When the 14 non-hydroxyl O atoms (those within 4 Å of the defect) at interstitial H (charge +1; as a hydroxyl; nearest metals Ga at 2.4 Å, Ga at 2.6 Å, In at 2.7 Å, In at 2.8 Å and In at 2.8 Å) in amorphous-phase InGaZnO₄ is calculated with r2SCAN meta-GGA (remark: not checked against measurements; a learned potential made the glass; without the cell's charged background, about 0.2 eV higher per unit of positive charge), the mean initial-state O 1s binding-energy shift (relative to the same atoms without the defect) is 0.17 eV.
When gaseous NbOF2⁺ (singlet, cation of: difluorooxoniobium) is calculated with ωB97X-D3(BJ), the zero-point energy is 0.212 eV.
When the reaction AlH2* + F* + SiH4(g) → AlH3* + SiH3F(g) at a top Al atom (originally bonded to 3 O and 3 F) on fluorinated alpha-Al₂O₃(0001), 15.3 F/nm² (1.37 nm² surface cell) is calculated with rev-vdW-DF2//r2SCAN+rVV10 (remark: not checked against measurements), the reaction energy of the ligand's uptake is 0.91 eV.
When the V_Zr defect in monoclinic HfZrO₄ (HZO) (Pc, #7) (μ_tot(q = -2) = 0 μB, μ_tot(q = -3) = 1 μB, q = -3 in a metastable atomic configuration) is calculated with r2SCAN meta-GGA (remark: one charge is never the lowest (negative U)), the mass-weighted displacement ΔQ between the charge states (-2/-3) is 5.53 amu^½ Å and the largest displacement of an atom between the charge states (-2/-3) is 1.03 Å.
When the reaction O-H* + SiMe3Cl + pyridine → O-SiMe3* + pyridine·HCl (first ligand exchange) on low-cristobalite SiO₂(101) with 4.9 single silanol groups per square nanometre (1.63 nm² surface cell) is calculated with rev-vdW-DF2//r2SCAN+rVV10 (remark: not checked against measurements), the co-adsorption energy of both molecules before reaction (negative if bound) is -1.34 eV, the reaction energy (from the separated reactants to the separated products) is -0.69 eV, the reaction energy (from the separated reactants to the separated products, at the best site found) is -0.79 eV, the reaction energy (from the separated reactants to the adsorbed products, before desorption) is -1.53 eV and the desorption energy of the gaseous product is 0.84 eV.
We ran r2SCAN+rVV10 on the P_S defect in wurtzite cadmium sulphide (P6₃mc, #186) and found that its Bader charge of the P atom (defect charge +3) is 0.33 e and its Bader charge of the P atom (defect charge -1) is -0.88 e.
When hydroxylated anatase TiO₂(001) with 4.7 terminal OH/nm² after adsorption of 3.1 HCl/nm² (1.28 nm² surface cell) is calculated with r2SCAN+rVV10 (remark: from a provisional projection), the mean ICOHP of the intact back bonds to Ti before the modification (surface O bonded to 1 H of the added atoms) is -6.20 eV and the mean ICOHP of the intact back bonds to Ti after the modification (surface O bonded to 1 H of the added atoms) is -3.43 eV.
When Pt on Ti's site in amorphous Ti42C17N41 (mean over sites) is calculated with PBEsol on r2SCAN geometries (remark: not checked against measurements; a learned potential made the glass; some hops differ from the host atom's; some hops don't start from their lowest state; sites were chosen for an easy hop of the host's atom), the binding energy to a neighbouring Ti vacancy (positive if they attract) is -0.12 eV and the activation energy of the vacancy hop relative to Ti's own (barrier difference less binding) is -0.51 eV.